Formula; Space group; System; Theory; Remark; Result
WMoAl2 intermetallic; P4mm; (110) slab, 9.1 Å slab; mBEEF; doubtful: it includes the strain energy of another functional's geometry; surface energy 2.0 J/m^2
CsPbCl2Br; Cmmm; Tl_Pb, 1 out of 6; BEEF-vdW; -; substitution energy E_sub 1.4 eV
V4Mo intermetallic; -; (0001) surface slab, slab thickness ca. 9 Å, Miller indices {111} referred to the underlying cubic lattice; r²SCAN; -; work function φ 3.7 eV
MgCdZn6O8; P3m1; neutral Cd-on-Zn antisite (site 2 of 2), 32-atom cell; HSE06; -; "theoretical largest gap near E_F 2.317 eV; theoretical energy gap between occupied and unoccupied states 2.317 eV"